{"formula": "ruthenium (Ru)", "xc": "PBE+SOC", "density of states within about 0.2 eV of the Fermi energy [states/eV per atom]": 0.784, "Fermi velocity averaged over the Fermi surface [10⁵ m/s]": 7.010}
{"formula": "Cu2AgSn", "sg": "P-6m2, No. 187", "xc": "DFT-PBE", "density of states within about 0.2 eV of the Fermi energy [states/eV per atom]": 0.425, "Fermi velocity averaged over the Fermi surface [10⁵ m/s]": 8.962}
{"formula": "hcp scandium", "sg": "P63/mmc, No. 194", "xc": "DFT-PBE", "density of states within about 0.2 eV of the Fermi energy [states/eV per atom]": 2.012, "Fermi velocity averaged over the Fermi surface [10⁵ m/s]": 2.290}
{"formula": "β-CoGa", "case": "on the lattice of CoAl", "xc": "AM05", "density of states within about 0.2 eV of the Fermi energy [states/eV per atom]": 0.578, "Fermi velocity averaged over the Fermi surface [10⁵ m/s]": 2.852, "maximum local spin moment [μ_B]": 0.000, "orientationally averaged unscreened plasma frequency [eV]": 4.335, "orientationally averaged ρλ figure of merit [10⁻¹⁶ Ω m²]": 13.48}